isolated slab with 8 metal-atom layers built from bulk ferroelectric Pca21 HfO2 in the (110) orientation, polar axis along c, 3 NH3 adsorbed on each surface per 36 Å² cell by r²SCAN+rVV10 (remark: not checked against measurements) -> mean Bader charge of O bound to 3 cations (at the surface) -1.31 e, mean bond length of OH bound to 1 cation (at the surface) 2.05 Å, mean Bader charge of OH bound to 1 cation (at the surface) -0.71 e